Computed values

Task: estimate the OFR2 result for Pt5GaAs in P4/mmm.
Answer: enthalpy of formation -0.35 eV/atom

In experiments on unstrained Fe0.5Co0.5 (B2, Pm-3m), the ordered moment is 3 μB (for Fe, ordered alloy, approximate value, polarised neutron diffraction).
Q: What does DFT (PBEsol) give for CoFe in Cmme (strained +3.38% in shear between [010] and [100])?
A: The electronic density of states near the Fermi level (within about 0.2 eV) is 1.135 states/eV per atom, the mean magnitude of the group velocity on the Fermi surface is 2.715 10⁵ m/s, the spin polarization around the Fermi energy is -57.59 %, the largest on-site spin moment is 2.412 Bohr magnetons, the strain energy per atom is 5.480 meV/atom and the shear stress is 4.706 GPa.

Task: estimate the MACE-MPA-0 (machine-learned potential) result for Mg₄Pt₂GaGe in P6̄m2.
Answer: elastic modulus C44 42.96 GPa, Hill-averaged Poisson ratio 0.281, v_L (polycrystal) 4.503 km s⁻¹, speed of sound (shear waves, polycrystal) 2.486 km s⁻¹ and Debye temperature from elastic wave velocities 315.3 K

Task: estimate the DFT (PBEsol) result for Yb₂PdAuSb₂ in P4̄m2 (remark: doubtful).
Answer: avg. NN distance r_NN 2.831 angstrom

Q: What does r2SCAN meta-GGA give for TiSi₂O₆ in C222 (at 5 GPa)?
A: The computed smallest direct gap is 4.939 eV.

Task: estimate the HSE06 hybrid DFT result for TiZn₂Al₅ in C2/m (-1% (010) biaxial strain).
Answer: volume per atom 15.9 Å³ per atom

Q: What does PBEsol+DMFT give for Zr₃Rh₂Pt in P4/mmm?
A: The largest persistent d-electron local moment in the paramagnet is 0.074 Bohr magnetons, the largest instantaneous d-shell magnetic moment is 1.231 Bohr magnetons and the QP mass enhancement is 1.041.

Task: estimate the HSE06 hybrid DFT result for double perovskite Ba2MgWO6 in Fm-3m.
Answer: median of the optical transition energies 10.26 eV

Q: What does r²SCAN+rVV10 give for Pd₃WSSe₄ in P3m1?
A: The electronic density of states near the Fermi level (within about 0.2 eV) is 0.529 states/eV per atom.

Task: estimate the r2SCAN meta-GGA result for TaNi2B4 in Immm (at 3 GPa).
Answer: electronic density of states near the Fermi level (within about 0.2 eV) 0.365 states/eV per atom

Q: What does r2SCAN meta-GGA give for CuScS2 in P-4m2?
A: The ρ is 3.426 g/cc, the avg. NN distance r_NN is 2.358 angstrom, the unit-cell parameter a is 3.972 angstrom, the unit-cell parameter c is 5.304 angstrom and the mean Sc-site bond distance (CN = 4) is 2.453 angstrom.

Q: What does r2SCAN meta-GGA give for FeGa₆Ge₂ in P6̄2m?
A: The volume per atom is 16.5 Å³ per atom.

Q: What does DFT-LDA give for SnPt2MoSe8 in P2/m (remark: doubtful: it includes the strain energy of another functional's geometry)?
A: The enthalpy of formation is -0.31 eV/atom.

Q: What does SevenNet-l3i5+D3(BJ) (machine-learned potential) give for krypton in Fm3̄m (at 8 GPa)?
A: The volume per atom is 33.2 Å³ per atom.

Task: estimate the GFN1-xTB (tight binding) result for B₅P₂As₂Sb in R3m (remark: without LO-TO splitting).
Answer: highest-frequency Γ mode without LO–TO splitting 783 1/cm

Q: What does HSE12s give for HfNb₃Mo₃Al in R3?
A: The computed VBM–CBM gap is 0.00 eV.